Calculated properties

reaction Ru(cymene)(chd)* + O* → Ru(chd)* + cyclo[C(CH(CH3)2)CH(O)CHC(CH3)CHCH]* on Ru(0001), chd: 1,3-cyclohexadiene, cymene: p-cymene by harmonic transition-state theory on r²SCAN+rVV10//rev-vdW-DF2 (remark: the same calculation in rev-vdW-DF2 missed its lab check on barriers; only an estimate, as no saddle converged) -> common logarithm of the rate constant of the forward reaction in s⁻¹ per site, at 200 °C and unit coverages -5.2, common logarithm of the rate constant of the forward reaction in s⁻¹ per site, at 300 °C and unit coverages -2.1, common logarithm of the rate constant of the forward reaction in s⁻¹ per site, at 400 °C and unit coverages 0.0, log10 of the reverse reaction rate per site in s⁻¹ at unit coverages and 300 °C -12.5
decomposition CH3CHCH2* → CH2CHCH2* + H* over Ni-terminated δ-Ni2Si(100), indexed with b < a < c by harmonic transition-state theory on r²SCAN+rVV10//rev-vdW-DF2 (remark: the same calculation in rev-vdW-DF2 missed its lab check on barriers) -> log10(kf/s⁻¹) at 200 °C 7.0, log10(kf/s⁻¹) at 300 °C 8.0, log10(kf/s⁻¹) at 400 °C 8.7, log10 of the reverse reaction rate per site in s⁻¹ at unit coverages and 300 °C 9.0, log10 of the fraction of gas-phase collisions with the surface that lead to reaction at 300 °C 0.0
the reaction acac* + HCOOH* → Hacac* + HCOO* on Cu(111), Hacac: acetylacetone (enol), acac: acetylacetonate by harmonic transition-state theory on RPBE//rev-vdW-DF2 (remark: no saddle, as the path falls straight to the products) -> common logarithm of the rate constant of the forward reaction in s⁻¹ per site, at 200 °C and unit coverages 9.4, common logarithm of the rate constant of the forward reaction in s⁻¹ per site, at 300 °C and unit coverages 9.7, common logarithm of the rate constant of the forward reaction in s⁻¹ per site, at 400 °C and unit coverages 10.0, log10 of the reverse reaction rate per site in s⁻¹ at unit coverages and 300 °C 4.7
CH2CHC* dissociation to CHCHC* + H* over the hexagonal MoSi2(10-11) surface with Si termination by harmonic transition-state theory on rev-vdW-DF2 (remark: this method missed its lab check on barriers) -> log10(kf/s⁻¹) at 200 °C 8.0, log10(kf/s⁻¹) at 300 °C 8.8, log10(kf/s⁻¹) at 400 °C 9.4, log10 of the reverse reaction rate per site in s⁻¹ at unit coverages and 300 °C 5.4